First-principles data

Au3RbSi (#146)
functional: HSE06
calculated maximum gap around the Fermi energy: 0.290 eV
calculated occupied-unoccupied gap: 0.290 eV